Compound  Symmetry  System  Theory  Remark  Result
AuCu2Zn  P4/mmm  In substituting for Zn, 1 in 8  r²SCAN  -  near-Fermi-level density of states (DOS, window half-width ≈ 0.4 eV) 0.292 states/eV per atom
triclinic MoNb2TaAs4  P1  -  r²SCAN+SOC  -  volume 17.1 Å³/atom
orthorhombic Sn7Y3  Cmmm  neutral tin vacancy defect (site 1 of 4), 30-atom supercell, Y-rich conditions  LDA  doubtful: it includes the strain energy of another functional's geometry  E_f 0.03 eV
μ-Co7Ta6  -  -  r²SCAN  -  near-Fermi-level density of states (DOS, window half-width ≈ 0.4 eV) 1.095 states/eV per atom